DFT results

Within HSE06 (partly with r2SCAN force constants) + T-matrix and Boltzmann transport, Zn on C's site in 4H-SiC (P63mc) (4H polytype, hexagonal (h) C site, charge +1, 3 unpaired electrons, no free-carrier scattering, 1e20 defects/cm³, averaged over directions) (remark: the same calculation in r2SCAN missed its lab check on dopants that give free carriers; leaves out scattering by the defect's spin or reorientation; from a small supercell, whose images affect the defect strongly) is found to have a lattice thermal conductivity at 300 K (with only the defect's mass change) of 227 W/(m K).